crystal, case, functional, remark, result
regular N atom (as a self-trapping site) near the interface of SiO2 on Si3N4, "6.2 Å into the amorphous Si3N4 from interface 2, at a site bonded to 3 Si, Fermi level at the VBM of amorphous Si3N4", HSE06, one site in one model; not checked against measurements, ΔE_f for charge 0 relative to the neutral site as built 0.00 eV
regular Al atom (as a self-trapping site) near the interface of amorphous Al2O3 on amorphous InGaZn4O7, "2.2 Å into the amorphous Al2O3 from interface 2, at a site bonded to 4 O, Fermi level at the VBM of amorphous InGaZn4O7", r²SCAN, one site in one model; not checked against measurements, ΔE_f for charge 0 relative to the neutral site as built 0.00 eV
a regular Ge-Ge bond near the interface of GeO2 on Ge(001) (model 2), "0.3 Å into the Ge from interface 1, at a site bonded to 3 Ge + 1 O, Fermi level at the VBM of Ge", HISS, one site in one model; not checked against measurements, ΔE_f for charge +2 relative to the neutral site as built 1.80 eV; ΔE_f for charge 0 relative to the neutral site as built 0.00 eV